First-principles data

With ωB97M-V//ωB97X-D3(BJ), we obtain for the gas-phase abstraction by NH₂ from Ir(EtCp)(CO)2, giving Ir(cyclo[C(CHCH₃)CHCHCHCH])(CO)₂ and NH₃ (remark: this method missed its lab check on transition metals' reaction enthalpies) a reaction enthalpy ΔH_r (298 K) of -74.5 kJ/mol, a Gibbs free energy of the products relative to the reactants at 100 °C and 1 bar of -79.4 kJ/mol, a Gibbs free energy of the products relative to the reactants at 200 °C and 1 bar of -80.7 kJ/mol, a Gibbs free energy of the products relative to the reactants at 300 °C and 1 bar of -82.0 kJ/mol and a Gibbs free energy of the products relative to the reactants at 400 °C and 1 bar of -83.3 kJ/mol.
With r2SCAN ΔSCF on HSE06 geometries, we obtain for an O atom (bonded to 2 Ga at 1.80 to 1.91 Å and 1 Zn at 1.95 Å; 2.7 Å from the defect's centre; 5.6 Å into the amorphous InGa3Zn2O8 from the other interface) at an O vacancy with added N (charge 0; spin moment 1 μB; 6.4 Å into the amorphous InGa3Zn2O8 from the interface) in a stack of non-crystalline HfO₂ layer over a non-crystalline InGa₃Zn₂O₈ underlayer (remark: atoms' shifts narrowly missed their lab check; one small model of the interface; the mean of any spin-split line) an oxygen 1s binding energy minus its average over the interior of the amorphous InGa₃Zn₂O₈ lacking the defect of -0.05 eV.